Computed values

- In3Cu2Co2Sb3 (space group P3m1), Ru substituting for Co (next to 1 Cu, 1 In and 6 Sb), 1 in 6: BLYP (remark: doubtful: it includes the strain energy of another functional's geometry) substitution energy -0.28 eV
- A15 Nb3Ge (space group Pm-3n), As substituting for Nb, 1 in 24: DFT (PBEsol) substitution energy -0.27 eV
- AgCuS (space group Cmcm, No. 63), selenium dopant on a sulfur site, sublattice concentration 1/8: DFT (PBEsol) substitution energy 0.29 eV
- Pd5AuAs (space group P4/mmm, No. 123), zinc dopant on a palladium site (11-fold site), sublattice concentration 1/20: r2SCAN+SOC (remark: doubtful: it includes the strain energy of another functional's geometry) substitution energy -0.24 eV
- LaBiO2Te (space group I4mm, No. 107), germanium dopant on a bismuth site, sublattice concentration 1/5: MACE-MPA-0 (machine-learned potential) substitution energy 0.41 eV
- CV2 (space group P-3m1, No. 164), germanium dopant on a carbon site, sublattice concentration 1/9: optPBE-vdW (remark: doubtful: it includes the strain energy of another functional's geometry) substitution energy 4.51 eV
- Ti3TaRu2 (space group P4/mmm, No. 123), molybdenum dopant on a tantalum site, sublattice concentration 1/4: DFT (PBEsol) substitution energy 0.05 eV
- SrMg6Al2 (space group P4/mmm, No. 123), potassium dopant on a strontium site, sublattice concentration 1/4: MACE-MPA-0 (machine-learned potential) substitution energy 1.43 eV
- Heusler MnCo2Ge, platinum dopant on a germanium site, sublattice concentration 1/8: AM05 (remark: doubtful: it includes the strain energy of another functional's geometry) substitution energy 1.59 eV
- CoNiCuAl2 (space group P3m1, No. 156), lithium dopant on a copper site, sublattice concentration 1/6: SCAN (remark: doubtful: it includes the strain energy of another functional's geometry) substitution energy 0.45 eV
- LiInSe2 (space group I41/amd), Sb substituting for Se, 1 in 16: optPBE-vdW (remark: doubtful: it includes the strain energy of another functional's geometry) substitution energy 1.97 eV
- Ni5InP (space group P4/mmm), Co substituting for Ni (12-fold site), 1 in 20: vdW-DF-cx (remark: doubtful: it includes the strain energy of another functional's geometry) substitution energy 0.62 eV
- YRuGa3 (space group Pm-3m, No. 221), germanium dopant on a gallium site (14-fold site), sublattice concentration 1/18: r2SCAN+rVV10 substitution energy -0.34 eV
- TaCo2Cu (space group Fm-3m, No. 225), scandium dopant on a tantalum site, sublattice concentration 1/8: DFT (PBEsol) substitution energy 0.25 eV
- BaH5O3Br (space group P4/nmm), Te substituting for Br, 1 in 4: PET-OMat-S+D3(BJ) (machine-learned potential) substitution energy 3.23 eV
- Ba3SrNb2O9 (space group P-3m1), Na substituting for Ba (12-fold site), 1 in 9: r2SCAN+D3(BJ)-ATM (remark: doubtful: the cell's symmetry or starting geometry may have kept it from a lower structure) substitution energy 5.53 eV
- PdSn4 (space group C2/m, No. 12), gold dopant on a palladium site, sublattice concentration 1/6: rev-vdW-DF2 (remark: doubtful: it includes the strain energy of another functional's geometry) substitution energy 0.47 eV
- GaAl3N2As2 (space group Pm), Zn substituting for Al (site 1 of 3), 1 in 12: r2SCAN meta-GGA substitution energy 1.06 eV
- Sc4AgAl3 (space group Pmmm, No. 47), zirconium dopant on a scandium site (next to 8 Al), sublattice concentration 1/16: HSE06 hybrid DFT substitution energy 0.29 eV
- Au5Sn (space group R32), Re substituting for Au (next to 10 Au and 2 Sn), 1 in 20: DFT-LDA (remark: doubtful: it includes the strain energy of another functional's geometry) substitution energy 2.35 eV
- ordered Cd0.5Zn0.5Se0.25Te0.75 (space group C2, No. 5), antimony dopant on a tellurium site (site 1 of 2), sublattice concentration 1/12: HSE06 hybrid DFT (remark: doubtful: it includes the strain energy of another functional's geometry) substitution energy 2.15 eV
- La8PtAs3Te4 (space group R-3m, No. 166), selenium dopant on a tellurium site (site 1 of 2), sublattice concentration 1/8: r2SCAN+SOC (remark: doubtful: it includes the strain energy of another functional's geometry) substitution energy -0.51 eV
- BaCe2ZnS5 (space group I4/mcm), P substituting for S (4-fold site), 1 in 20: MACE-MPA-0 (machine-learned potential) substitution energy 1.81 eV
- InSbSe2 (space group R-3m), Br substituting for Se, 1 in 14: r2SCAN meta-GGA substitution energy 0.11 eV